Computed values

Crystal; Space group; Case; Method; Result
monoclinic Ca5CdSe6; C2/m, #12; -; r2SCAN+rVV10; "E_hull 27 meV per atom; cohesive energy (E_coh) 4.43 eV/atom; ρ 4.31 g cm⁻³"
tetragonal RhIr2Al3; P4/mmm, #123; 193Ir Mössbauer spectrum; DFT (r2SCAN); Ir isomer shift relative to Ir metal -0.51 mm/s
tetragonal Ag2CuAsSe4; I-4, #82; -; r2SCAN+rVV10; "average Bader volume of Ag 22.9 Å³; average Bader volume of Cu 14.8 Å³; average Bader volume of As 18.9 Å³; average Bader volume of Se 27.9 Å³"
orthorhombic Fe3Rh3Ir2; Pmmm, #47; -; DFT (r2SCAN); atomic volume 13.4 Å³ per atom
SrMg2Ag; Cmcm; -; DFT (r2SCAN); "Mg NQCC (absolute value) 3.50 MHz; maximum magnesium nuclear quadrupole resonance (NQR) frequency 0.939 MHz; silver electric field gradient (Vzz) 7.96 ×10²¹ V/m²; ηQ(Ag) 0.67"
orthorhombic Sr2InSbSe5; Cmc2_1, #36; -; r2SCAN+rVV10; "computed minimum direct band gap 1.57 eV; computed Eg (with SOC) 1.12 eV"
tetragonal VNi7As2; I4/mmm, #139; -; DFT (r2SCAN); "3d orbital population per V atom (occupied states) 3.9; centroid of the occupied V 3d PDOS (EF = 0) -2.82 eV; 3d orbital population per Ni atom (occupied states) 8.8; centroid of the occupied Ni 3d PDOS (EF = 0) -2.50 eV; 4s orbital population per As atom (occupied states) 1.6; centroid of the occupied As 4s PDOS (EF = 0) -12.81 eV"
tetragonal TlInF2; P4mm, #99; -; r2SCAN+rVV10; effective mass of electrons 0.29 m0
trigonal CsLaMnCl6; P312, #149; -; r2SCAN+U+rVV10; "effective DOS Nv (T = 300 K) 8.5e+20 cm^-3; energy offset ΔE to the next same-spin valence band 0.00 eV; separation of the valence-band edges of the two spin channels 1.00 eV"
hexagonal Ti2Co3Ge; P6_3/mmc, #194; -; DFT (r2SCAN); D(EF) 0.90 per eV per atom
tetragonal La2MgZrO; P4/mmm, #123; -; DFT (r2SCAN); formation energy -1.21 eV/atom
In2Ga3As3S3; Pmm2; -; r2SCAN+rVV10; "elastic constant C44 25.3 GPa; elastic constant C55 38.0 GPa; elastic constant C66 7.8 GPa"